First-principles data

Calculations on the band of the bend of OH bonded to Hf and O (the higher in wavenumber of 2 such; one mode per cell) at the reacting site after the step O-HfCl3* + H2O2 → O-HfCl2(OOH)* + HCl (earlier: HfCl4 binds at O-H and loses Cl as HCl) on α-cristobalite SiO2(101) with 4.9 single silanols per nm² (1.6 nm² cell) with GGA-PBEsol (remark: such values missed their lab check in r2SCAN+rVV10; the product may have lower forms) yield a harmonic normal-mode frequency of 1259 cm^-1.